compound & space group & method & ρλ product along the least favorable axis [×10⁻¹⁶ Ω m²] \\
\hline
Y$_{2}$Cu$_{4}$AlSi$_{3}$ & P$\bar{4}$m2 & r²SCAN & 19.0 \\